DFT results

[GGA-PBEsol] PtAl in I41/amd: density = 12.83 g/cm³, average distance from each atom to its closest neighbor = 2.607 Å, unit-cell edge length a = 3.687 Å, c-axis length = 8.461 Å, ⟨d⟩ from the Al site to its 12 NNs = 2.739 Å; vs measured: PtAl (P213): density = 12.8 g/cm³ (X-ray)
[GGA-PBEsol] cubic LuN2 in Fm-3m: density = 9.111 g/cm³, average distance from each atom to its closest neighbor = 2.290 Å, unit-cell edge length a = 5.289 Å, ⟨d⟩ from the N site to its 4 NNs = 2.290 Å